First-principles data

| Formula | Space group | Case | Functional | Remark | Result |
|---|---|---|---|---|---|
| Se4Tl3V | I-43m | +3% biaxial strain in the (111) plane | PET-OMAD-S (machine-learned potential) | - | volume per atom 28.5 Å³ per atom |
| ordered Ga0.8Al0.2As | I-4m2 | - | r²SCAN | - | frequency of the lowest Γ-point optical mode (negative values denote imaginary frequencies) 63.27 cm^-1 |
| Cs2F4RbTl | P2/m | - | vdW-DF2 | - | volume per atom 26.1 Å³ per atom |
| AlGe2LaTi | I-4m2 | - | HSE | doubtful: the average over energy may be far from the value at the Fermi level itself, and can even change the other way | electronic density of states near the Fermi level (within about 0.2 eV) 0.401 states/eV per atom |
| CaNOY | P4/mmm | - | TM | - | calculated band-gap energy 0.77 eV |
| NiV | P2_1/m | - | MEAM (force field) | - | Voigt–Reuss–Hill shear modulus 94.11 GPa; Young's modulus E in the Hill approximation 243.2 GPa; Poisson's ratio (Voigt–Reuss–Hill average) 0.292; vL (polycrystal) 6.622 km/s; transverse elastic wave velocity in the polycrystal 3.587 km/s; Debye temperature from elastic constants 514.2 K |
| Ga2ScYZn2 | P-3m1 | - | r²SCAN | - | crystal density 5.989 g cm⁻³; mean nearest-neighbor separation 2.660 angstrom; lattice parameter a 4.299 angstrom; length of lattice vector c 6.999 angstrom; mean Zn-site bond distance (CN = 3) 2.484 angstrom |
| Ag2In | C2/c | - | SOGGA11 | - | volume per atom 20.3 Å³ per atom |